Simulation summary

When rhombohedral CuRhO$_{2}$(11$\bar{2}$0)/cubic C(111), coincidence cell 2 is calculated with r2SCAN+rVV10 with HSE06 band edges, the ΔE$_{c}$ (CuRhO$_{2}$ relative to C) is -2.55 eV. When a film of fcc Pt(100) on orthorhombic Sb$_{2}$S$_{3}$(100), coincidence cell 2 is calculated with r2SCAN+rVV10 (remark: this method failed a lab check: work of separation), the work of interfacial separation is 2.00 J m-2. We ran r2SCAN+rVV10 with HSE06 band edges on orthorhombic CaSO$_{4}$(001)/cubic BAs(110) and found that its ΔE$_{v}$ (CaSO$_{4}$ relative to BAs) is -3.09 eV and its ΔE$_{c}$ (CaSO$_{4}$ relative to BAs) is 3.37 eV. When a vertical ZrS$_{2}$/Mo$_{0.5}$W$_{0.5}$Se$_{2}$ heterostructure of monolayers is calculated with r2SCAN+rVV10 with HSE06 band edges, the ΔE$_{c}$ (ZrS$_{2}$ relative to Mo$_{0.5}$W$_{0.5}$Se$_{2}$) is -1.26 eV. When monoclinic Ba$_{2}$Cu$_{2}$O$_{3}$ (space group C2/m, monoclinic) is calculated with HSE, the calculated min. direct gap is 3.63 eV. When monolayer InSe on PdTe2 is calculated with r2SCAN+rVV10 with HSE06 band edges (remark: this method failed a lab check: a barrier's change between two contacts, against spectra), the electron Schottky barrier is 0.665 eV and the hole Schottky barrier is 1.75 eV. When orthorhombic RuAs$_{2}$(001)/tetragonal CuInS$_{2}$(101) is calculated with r2SCAN+rVV10 with HSE06 band edges, the ΔE$_{v}$ (RuAs$_{2}$ relative to CuInS$_{2}$) is 0.267 eV and the ΔE$_{c}$ (RuAs$_{2}$ relative to CuInS$_{2}$) is 0.0765 eV. We ran r²SCAN on the (110) surface of MnCoAl (space group I4mm) and found that its work function φ is 4.60 eV. When tetragonal MnCo$_{8}$ (space group I4/mmm, tetragonal) is calculated with r²SCAN, the average volume per atom is 11.2 Å³ per atom. We ran r2SCAN+rVV10 on a film of tetragonal HfO$_{2}$(100) on C-type Ho$_{2}$O$_{3}$(110) and found that its work of interfacial separation is 3.36 J m-2, its smallest cross-interface atomic separation is 2.08 angstrom and its interfacial dipole is 1.23 eV. When Fm-3m Pb(100) on Fddd SrN6(113), fit 2 is calculated with r2SCAN+rVV10 (remark: this method failed a lab check: work of separation), the work of interfacial separation is 0.297 J m-2. We ran r2SCAN+rVV10 on bilayer WCu$_{2}$Se$_{4}$ (remark: this method failed a lab check: work of separation) and found that its interlayer separation energy is 0.308 J m-2. We ran r2SCAN+rVV10 with HSE06 band edges on cubic LaN(100)/tetragonal BaO$_{2}$(001) and found that its ΔE$_{v}$ (LaN relative to BaO$_{2}$) is 2.20 eV and its ΔE$_{c}$ (LaN relative to BaO$_{2}$) is -1.01 eV. When a vertical WSTe/PtSe$_{2}$ heterostructure of monolayers is calculated with r2SCAN+rVV10 with HSE06 band edges (remark: this method failed a lab check: barrier for holes), the ΔE$_{v}$ (PtSe$_{2}$ relative to WSTe) is -1.04 eV. We ran r2SCAN+rVV10 on Fm-3m Ag(100) on P-6m2 InSe(0001) (remark: this method failed a lab check: work of separation) and found that its work of interfacial separation is 0.592 J m-2. When Lu on AlP(110) is calculated with r2SCAN with HSE06 band edges (remark: this method failed a lab check: a barrier's change between two contacts on one III–V crystal; this method failed a lab check: a barrier's change between two nitrides or other such compounds on Si or Ge), the electron Schottky barrier is 0.325 eV and the hole Schottky barrier is 1.93 eV. When a film of fcc Au(111) on rhombohedral NiBr$_{2}$(0001), coincidence cell 2 is calculated with r2SCAN+rVV10 (remark: this method failed a lab check: work of separation), the work of interfacial separation is 0.470 J m-2. We ran r2SCAN+rVV10 on the Pt(111)/HfSiO$_{4}$(100) interface (remark: this method failed a lab check: a work of adhesion's change between two substrates) and found that its work of separation (WoS) is 0.910 J m-2, its work of adhesion (capped at twice the metal surface energy) is 0.906 J m-2 and its Young's contact angle is 125 °. We ran r2SCAN+rVV10 on I4mm BaSrTi2O6(100) [perovskite (110)] on R3m BaTiO3(11-20) and found that its work of interfacial separation is 2.82 J m-2, its smallest cross-interface atomic separation is 2.09 angstrom and its interfacial dipole is -0.125 eV. When the β-Al$_{0.25}$In$_{0.5}$Ga$_{1.25}$O$_{3}$/β-Al$_{0.75}$In$_{0.5}$Ga$_{0.75}$O$_{3}$ heterojunction on β-Al$_{0.25}$In$_{0.5}$Ga$_{1.25}$O$_{3}$($\bar{2}$01) is calculated with a dielectric-dependent hybrid + spin-orbit coupling, the ΔE$_{c}$ (β-Al$_{0.75}$In$_{0.5}$Ga$_{0.75}$O$_{3}$ relative to β-Al$_{0.25}$In$_{0.5}$Ga$_{1.25}$O$_{3}$) is 0.223 eV, the calculated band gap of β-Al$_{0.25}$In$_{0.5}$Ga$_{1.25}$O$_{3}$ is 4.55 eV and the calculated band gap of β-Al$_{0.75}$In$_{0.5}$Ga$_{0.75}$O$_{3}$ is 4.88 eV. We ran HSE06 with r2SCAN's spin-orbit shift on a vertical phosphorene/MoSi$_{2}$N$_{4}$ heterostructure of monolayers and found that its calculated band gap of MoSi$_{2}$N$_{4}$ is 2.40 eV and its calculated band gap of phosphorene is 1.55 eV. We ran r²SCAN on Ni$_{2}$Si on Ge(110) and found that its interface energy is 1.16 J m-2. We ran r2SCAN+rVV10 with HSE06 band edges on fcc Pd(110)/chalcopyrite AgInTe$_{2}$(110) (remark: this method failed a lab check: a barrier's change between two metals on one substrate) and found that its electron Schottky barrier is 0.229 eV and its hole Schottky barrier is 0.568 eV. When a film of antiperovskite Ti$_{3}$AlC(100) on Td-WTe$_{2}$(001), coincidence cell 2 is calculated with r2SCAN+rVV10, the work of interfacial separation is 1.05 J m-2, the smallest cross-interface atomic separation is 2.72 angstrom and the work function of Ti$_{3}$AlC minus that of WTe$_{2}$ is -0.824 eV.